Calculated properties

1. Si2N2O (Cmc21): evGW0@PBEsol calculated E$_{gap}$ 7.25 eV
2. CsRbMg2Bi2 (P4mm): DFT (PBEsol) calculated E$_{gap}$ 0.43 eV
3. Ti$_{3}$TaN (Pm$\bar{3}$m, no. 221): vdW-DF-cx calculated E$_{gap}$ 0.00 eV
4. Sr2Ca2Mg2AsP3 (Cm): HISS calculated E$_{gap}$ 2.07 eV
5. LaLuSe$_{3}$ (Pnma, no. 62): SG4 calculated E$_{gap}$ 1.67 eV
6. BeHg$_{2}$Te$_{3}$ (Cmc2$_{1}$, no. 36): LAK calculated E$_{gap}$ 0.83 eV
7. Ga$_{2}$Se$_{2}$S (Cm, no. 8), (100) plane strained biaxially by -3%: DFT-LDA calculated E$_{gap}$ 1.01 eV
8. Ca$_{3}$Al (Pm$\bar{3}$m, no. 221): HISS calculated E$_{gap}$ 0.00 eV
9. Heusler ScCu2In (Fm-3m), +2% biaxial strain in the (001) plane: HSE12s calculated E$_{gap}$ 0.00 eV
10. wurtzite-stannite Cu$_{2}$CdGeS$_{4}$: HSE06 hybrid DFT calculated E$_{gap}$ 1.72 eV [experimental value: band gap 2.05 eV (orthorhombic)]
11. KGaGe (P6$_{3}$/mmc, no. 194): DFT-LDA (remark: doubtful: the result may owe much to the strain of another method's geometry) calculated E$_{gap}$ 0.00 eV
12. MgCd$_{2}$HgSe$_{4}$ (I$\bar{4}$2m, no. 121), (001) plane strained biaxially by -1.2%: DD-r2SCANH calculated E$_{gap}$ 1.91 eV
13. NbV$_{2}$Rh$_{3}$ (P4/mmm, no. 123): HSE06 hybrid DFT calculated E$_{gap}$ 0.00 eV
14. GaAl4N5 (I4/m), +1.5% uniaxial strain along [001], other dimensions held: HSE06 hybrid DFT calculated E$_{gap}$ 4.61 eV
15. L21 HfCu$_{2}$Al: r2SCAN meta-GGA calculated E$_{gap}$ 0.00 eV
16. Ga$_{4}$PAsSb$_{2}$ (Amm2, no. 38): HSE03 calculated E$_{gap}$ 0.53 eV